Simulation summary

Lu₂MoTc₃ (P6₃/mmc)
functional: RPBE
remark: −2.98 eV on another face
DFT-RPBE adsorption energy E_ads of S: -2.73 eV

Pd₂₀Te₇ (R3̄)
functional: RPBE
remark: −0.44 eV on another face
DFT-RPBE adsorption energy E_ads of S: -1.077 eV

TmNi3Zn9 (C2/m), (021) surface, slab: large
functional: RPBE
remark: relaxed again to a volume 8% larger than its try's
DFT-RPBE adsorption energy E_ads of S: -2.27 eV

YNi₄Si (010) (Cmmm)
functional: RPBE
DFT-RPBE adsorption energy E_ads of S: -2.16 eV

Pt₃Ge₂ (Pnma)
functional: RPBE
remark: −0.13 eV on another face
DFT-RPBE adsorption energy E_ads of S: -0.426 eV

TiCu₃ (Pmmn)
functional: RPBE
DFT-RPBE adsorption energy E_ads of S: -2.063 eV

Ta₂Mn₃Ir (011̄5) (R3̄m), slab: large
functional: RPBE
DFT-RPBE adsorption energy E_ads of S: -2.65 eV

Pd₇Au₅ (113) (P4̄m2)
functional: RPBE
DFT-RPBE adsorption energy E_ads of S: -1.35 eV

zvyagintsevite (Pd₃Pb), (111) surface plane
functional: RPBE
DFT-RPBE adsorption energy E_ads of S: -0.69 eV

B2 FeCo (Pm-3m), (110) surface, slab: large
functional: RPBE
DFT-RPBE adsorption energy E_ads of S: -1.97 eV

Cu3Be (P4/mmm)
functional: RPBE
DFT-RPBE adsorption energy E_ads of S: -1.638 eV

Fe₃Pd₄ (112) (C2/m), slab: large
functional: RPBE
DFT-RPBE adsorption energy E_ads of S: -1.683 eV

CaLa2Rh4Ge3 (P-4m2), (001) surface, slab: large
functional: RPBE
DFT-RPBE adsorption energy E_ads of S: -2.027 eV

YPd₂In₂ (010) (P2₁/m), slab: large
functional: RPBE
DFT-RPBE adsorption energy E_ads of S: -2.322 eV

MnPd₇ (111) (Fm3̄m), slab: large
functional: RPBE
DFT-RPBE adsorption energy E_ads of S: -1.21 eV

SrCu₄Si (010) (Cmmm), slab: large
functional: RPBE
DFT-RPBE adsorption energy E_ads of S: -1.77 eV

Mn₄FeGe₃ (0001) (P3̄1m), slab: large
functional: RPBE
DFT-RPBE adsorption energy E_ads of S: -1.34 eV

Mg₂FeIr₅B₂ (110) (P4/mbm)
functional: RPBE
DFT-RPBE adsorption energy E_ads of S: -1.77 eV

Rh₂Pd₃ (0001) (R3̄m), slab: large
functional: RPBE
DFT-RPBE adsorption energy E_ads of S: -1.142 eV

Ba₂Ag₃In (001) (Cm)
functional: RPBE
remark: relaxed again to a volume 10% larger than its try's
DFT-RPBE adsorption energy E_ads of S: -1.837 eV

MgCuSn (331) (F4̄3m), slab: large
functional: RPBE
DFT-RPBE adsorption energy E_ads of S: -1.62 eV

Nb2AuAl3 (P63/mmc)
functional: RPBE
remark: −2.78 eV on another face
DFT-RPBE adsorption energy E_ads of S: -2.27 eV

YNiBiO (102) (P4/nmm), slab: large
functional: RPBE
DFT-RPBE adsorption energy E_ads of S: -1.983 eV